compound; space group; case; functional; DOS near E_F (about ±0.4 eV) [states/eV per atom]
SnAuAg2; P4/mmm, no. 123; neutral vacant tin site (VSn), simulation box of 32 atoms; r²SCAN; 0.300